At the PBEsol+D3(BJ) level, CuIn2S4 (P63mc) shows a density of states within about 0.4 eV of the Fermi level of 0.480 states/eV per atom and a largest spin moment on one atom of 0.000 μB.
At the optB88-vdW level, Zr5As4 (P63/mcm) (at the lattice parameters of Zr5Sb4) shows a density of states within about 0.4 eV of the Fermi level of 0.654 states/eV per atom.
At the DFT-PBEsol level, Pt2Zn4GaSi (P-6m2) shows a density of states within about 0.4 eV of the Fermi level of 0.177 states/eV per atom.
According to HSE06+D3(BJ), TaSn3S2Se6 (P3m1) (at 1.5 GPa) has a density of states within about 0.4 eV of the Fermi level of 0.143 states/eV per atom.